Simulation summary

DFT (PBEsol) run on orthorhombic Cs2Sn2Br2Cl3I (Amm2, No. 38) (remark: doubtful: the cell and its end members may not have kept one structure) finished: E_mix (ref. Cs2Sn2Cl5I and Cs2Sn2Br5I, both Amm2) = -2.067 meV/atom